Calculated properties

BaSiTe3 [P-1] by HSE06 hybrid DFT => theoretical E<sub>g</sub> 1.79 eV
Cu3AgN4C4O4 [P-1] by HSE06+D3(BJ) => theoretical E<sub>g</sub> 3.19 eV
CoPd<sub>5</sub>HfGe<sub>4</sub> [Amm2, #38] by HISS => theoretical E<sub>g</sub> 0.00 eV
cadmium oxide [Pm-3n, #223], (110) surface, 8.8 Å film by HSE06 hybrid DFT => theoretical E<sub>g</sub> 1.98 eV; vs experiment: bulk CdO (phase not stated): band gap = 0.84 eV (indirect)